Computed values

formula & space group & method & remark & energy of formation [eV/atom] \\
\hline
TiPtPd & P4/nmm & SG4 & - & -0.7 \\
Ti$_{2}$Ni$_{2}$Pd & C2/m & AM05 & doubtful: it includes the strain energy of another functional's geometry & -0.4 \\
Hg$_{5}$SeTe$_{4}$ & R3m & PBEsol & - & -0.1 \\
LaPdZn$_{2}$Si & I4mm & MACE-MPA-0 (machine-learned potential) & - & -0.6 \\